DFT results

compound, space group, case, functional, remark, result
PtHfSSe3, No. 8, "sheet, 4 ML", DFT (LDA), doubtful, ionisation energy 5.37 eV
AlAg, No. 166, "(10-11)-oriented surface, t_film = 5.1 Å", DFT (LDA), doubtful: it includes the strain energy of another functional's geometry, surface energy γ 1.10 J/m²